Task: estimate the r2SCAN result for GaTlF6 in R-3, No. 148.
Answer: ΔEf -2.44 eV/atom

Q: What does HSE06 give for LaBi3Mo4N12 in C2, No. 5?
A: The volume is 16.6 A^3/atom.

Task: estimate the HSE12s result for GaO in Imm2.
Answer: theoretical band-gap energy 2.89 eV

Q: What does PBEsol give for V5InC2 in Immm, No. 71?
A: The bulk modulus B is 217 GPa.

Q: What does r2SCAN give for TaNbAsP in Cm?
A: The volume is 16.6 A^3/atom.

Q: What does LDA give for C3I3As3 in R-3c, No. 167 (under an applied pressure of 3 GPa)?
A: The volume is 24.1 A^3/atom.

Q: What does r2SCAN give for TaRhCoZn in F-43m, No. 216?
A: The DOS within ~0.2 eV of EF is 0.414 states/eV per atom, the average Fermi velocity is 3.081 10⁵ m/s, the spin polarization near the Fermi level is 87.47 % and the maximum atom-resolved spin moment is 1.277 μB.

Q: What does WC give for BaZrIrAl in F-43m, No. 216?
A: The volume is 20.4 A^3/atom.

Q: What does PET-OMat-S (machine-learned potential) give for Ag2GeSiTe4 in Fmm2, No. 42 (ε_[001] = +1%, uniaxial)?
A: The E(ε) − E(0) is 0.185 meV atom⁻¹ and the axial stress under uniaxial loading (tensile positive) is 0.187 GPa.

Q: What does LDA (VWN) give for TaRuCo2 in I4/mmm, No. 139 ((001) in-plane biaxial strain of -0.8%)?
A: The DOS within ~0.2 eV of EF is 0.845 states/eV per atom and the average Fermi velocity is 3.005 10⁵ m/s.

Q: What does HSE06 give for AlPd2Cu in P4/mmm, No. 123?
A: The volume is 13.7 A^3/atom.

Q: What does PBEsol give for hcp Sn?
A: The crystallographic density Dx is 7.554 g/cm^3, the mean distance to the closest neighbouring atom is 3.294 Å, the unit-cell parameter a is 3.366 Å, the lattice constant c is 5.320 Å and the minimum distance from Sn to any other atom is 3.294 Å.
When Sn (β, white, I41/amd) is measured, the density is 7298 kg/m³, or 7.298 g/cm³ (298 K).

Task: estimate the r2SCAN result for Rb2NbCl6 in Fm-3m, No. 225.
Answer: volume 28.1 A^3/atom

Q: What does r2SCAN give for Al4SiO8 in C2/m, No. 12?
A: The me* is 0.41 m_0.

Q: What does BEEF-vdW give for C2H12B2N2 in P21/c, No. 14?
A: The me* is 1.46 m_0.

Task: estimate the r2SCAN result for magnetite (Fe3O4) in Fd-3m (+1.5% shear strain between [110] and [001]) (remark: doubtful: the cells may differ in a second way, such as a distortion that only some of them made, so their differences needn't come from the stated change).
Answer: mean distance to the closest neighbouring atom 1.923 Å, shortest bond length from O to its first coordination sphere 1.872 Å and maximum first-shell bond length around oxygen 2.059 Å